DFT results

corundum-type Ga2O3, As(O), net charge +5, off-centre As in the optimised geometry, akin to an interstitial with an adjacent vacancy by DFT-PBEsol → closest As···O contact distance among O atoms adjacent to As or to its site before relaxation 1.75 Å, longitudinal spring constant between arsenic and its nearest oxygen atom among the neighbors of its relaxed and initial positions 21.4 eV/Å², distance r(As–O) to the 2nd nearest of the O atoms adjacent to As or to its site before relaxation 1.78 Å, As–O stretching force constant for the 2nd nearest O atom among the neighbors of As and of its initial site 17.8 eV/Å², 3rd shortest As–O distance, counting neighbors of As and of its unrelaxed position 2.17 Å, As–O stretching force constant for the 3rd nearest O among the neighbors of As and of its initial site -0.6 eV/Å²